Calculated properties

the gas-phase reaction CH3CCH → CH2CCH + H by optB88-vdW//PBE0-D3(BJ) → reaction enthalpy ΔrH at T = 298 K 363.4 kJ/mol
gas-phase reaction Al(dmap)I2 → Al(dmap)I + I, dmap: 1-dimethylamino-2-propoxide by RPBE//PBE0-D3(BJ) (remark: not checked against measurements) → reaction enthalpy ΔrH at T = 298 K 311.5 kJ/mol